First-principles data

hexagonal CePO4 in P6_222
functional: r2SCAN+U
electron mass (in the ab plane): 37 m_e

K2Ti2O3Se2 in C2/m
functional: r2SCAN
electron mass (along b): 3.2 m_e
electron mass (at 2° from a): 4.1 m_e

Cu9O2(SeO3)4Cl6 in C2/m
functional: r2SCAN
electron mass (along b): 0.81 m_e
electron mass (at 5° from the normal to the ab plane): 24 m_e

monoclinic KUBr6 in C2/m
functional: r2SCAN+rVV10
electron mass (at 12° from a): 5.0 m_e
electron mass (at 12° from the normal to the ab plane): 14 m_e

hexagonal VPO4 in P6_3mc
functional: r2SCAN+U
electron mass (in the ab plane): 2.3 m_e
electron mass (along c): 8.6 m_e

C12H20MgN2 in P-1
functional: r2SCAN+rVV10
electron mass (at 10° from [011]): 4.5 m_e
electron mass (at 6° from [01−1]): 7.2 m_e
electron mass (normal to the bc plane): 42 m_e

TlCoCrF6 in Cm
functional: r2SCAN+U
electron mass (along c): 0.80 m_e

orthorhombic CoPSe in Pca2_1
functional: r2SCAN
electron mass (along a): 1.4 m_e
electron mass (along b): 1.6 m_e
electron mass (along c): 1.9 m_e

orthorhombic AtCl3 in Cmc2_1
functional: r2SCAN+rVV10
electron mass (along b): 1.2 m_e
electron mass (along c): 1.2 m_e
electron mass (along a): 6.8 m_e

rhombohedral Y2MgGeO6 in R-3
functional: r2SCAN
electron mass (in the ab plane): 3.1 m_e
electron mass (along c): 0.96 m_e

orthorhombic NaPdPtO4 in Imma
functional: r2SCAN
electron mass (along a): 1.2 m_e
electron mass (along c): 1.5 m_e
electron mass (along b): 1.6 m_e

rhombohedral Ca5Mn8O13 in R3m
functional: r2SCAN+U
electron mass (in the ab plane): 0.34 m_e

orthorhombic BaZnCl4 in Pbcn
functional: r2SCAN+rVV10
electron mass (along a): 0.41 m_e
electron mass (along b): 0.54 m_e
electron mass (along c): 0.61 m_e

monoclinic Tl3Cu3Ta2S8 in C2
functional: r2SCAN+rVV10
electron mass (at 15° from [10−1]): 0.69 m_e
electron mass (along b): 0.97 m_e
electron mass (at 34° from the normal to the ab plane): 1.6 m_e

orthorhombic TlMn2Cl5 in Cmcm
functional: r2SCAN+U+rVV10
electron mass (along a): 2.8 m_e
electron mass (along b): 4.9 m_e
electron mass (along c): 8.2 m_e

monoclinic CsEu(CO3)2 in C2/c
functional: r2SCAN
electron mass (at 2° from a): 3.3 m_e
electron mass (along b): 3.7 m_e
electron mass (at 2° from the normal to the ab plane): 26 m_e

tetragonal SrH2Br4 in I-42d
functional: r2SCAN+rVV10
electron mass (in the ab plane): 1.2 m_e
electron mass (along c): 1.6 m_e

orthorhombic AgPtScO4 in Imma
functional: r2SCAN
electron mass (along b): 0.74 m_e
electron mass (along a): 0.92 m_e
electron mass (along c): 0.99 m_e

monoclinic EuY2F8 in Cm
functional: r2SCAN
electron mass (at 11° from the normal to the ab plane): 0.85 m_e
electron mass (at 11° from a): 0.94 m_e
electron mass (along b): 1.1 m_e

monoclinic RbK5H6 in C2/m
functional: r2SCAN
electron mass (at 15° from the normal to the ab plane): 0.50 m_e
electron mass (at 15° from a): 0.54 m_e
electron mass (along b): 0.57 m_e

CdI2-type VI2 in P-3m1
functional: r2SCAN+U+rVV10
electron mass (in the ab plane): 2.0 m_e
electron mass (along c): 26 m_e

orthorhombic HgBeSe2 in Pna2_1
functional: r2SCAN
electron mass (along c): 0.14 m_e
electron mass (along b): 0.15 m_e
electron mass (along a): 0.21 m_e

C6H8Cl2N4O8 in P21/c
functional: r2SCAN+rVV10
electron mass (at 3° from a): 5.5 m_e
electron mass (at 3° from the normal to the ab plane): 46 m_e

orthorhombic Cs2ZnVS4 in Fddd
functional: r2SCAN+rVV10
electron mass (along b): 11 m_e
electron mass (along a): 11 m_e

MnCrF5 in C2/c
functional: r2SCAN+U
electron mass (along c): 0.77 m_e

Na2Mn2(C2O4)(SO3)2·2H2O in C2/c
functional: r2SCAN+U+rVV10
electron mass (along c): 10 m_e
electron mass (along b): 40 m_e

monoclinic MgAu2HF11 in P2_1/c
functional: r2SCAN+rVV10
electron mass (at 2° from a): 4.3 m_e
electron mass (along b): 29 m_e
electron mass (at 2° from the normal to the ab plane): 43 m_e

rhombohedral CaRhF6 in R-3
functional: r2SCAN
electron mass (in the ab plane): 9.2 m_e
electron mass (along c): 7.2 m_e

hexagonal ScInO3 in P6_3/mmc
functional: r2SCAN
electron mass (in the ab plane): 0.33 m_e
electron mass (along c): 0.32 m_e

monoclinic C12H10O2S2 in P2_1/c
functional: r2SCAN+rVV10
electron mass (at 3° from a): 2.0 m_e
electron mass (along b): 4.6 m_e
electron mass (at 3° from the normal to the ab plane): 7.9 m_e

triclinic SnH6C2OSF2 in P-1
functional: r2SCAN+rVV10
electron mass (at 6° from a): 0.96 m_e
electron mass (at 10° from the normal to the ac plane): 1.6 m_e
electron mass (at 7° from the normal to the ab plane): 5.9 m_e

orthorhombic NdOF in Pnma
functional: r2SCAN
electron mass (along a): 1.1 m_e
electron mass (along c): 1.7 m_e
electron mass (along b): 2.6 m_e